Calculated properties

## ordered Zr$_{0.2}$Ti$_{0.8}$N [I4/mmm, tetragonal]
PBEsol results
heat of formation: -1.88 eV per atom